At the r2SCAN meta-GGA level, Si substituting for Rh in Rh (space group Fm-3m) (1 in 27) shows a lattice parameter a of 3.794 Å, an average distance from the impurity site to the 12 nearest atoms of 2.645 Å and a relative variation of the volume per atom of -0.457 %.
According to GGA-PBEsol, substitutional Eu on the Ba site in Ba1 Si2 (space group No. 212) (1/8 substitution) has a lattice parameter a of 6.625 Å, an average distance from the impurity site to the 8 nearest atoms of 3.265 Å and a relative variation of the volume per atom of -1.695 %.
According to GGA-PBEsol, Ti substituting for Mn in ZrMnIr (space group C2/m) (1 in 12) has a lattice parameter a of 8.712 Å, a cell length b of 5.321 Å, a cell length c of 4.876 Å, an average distance from the impurity site to the 6 nearest atoms of 2.545 Å and a relative variation of the volume per atom of 0.819 %.
According to r2SCAN meta-GGA, substitutional Pt on the Sn site in L21 MnCo2Sn (1/8 substitution) has a lattice parameter a of 5.958 Å, an average distance from the impurity site to the 8 nearest atoms of 2.513 Å and a relative variation of the volume per atom of 0.394 %.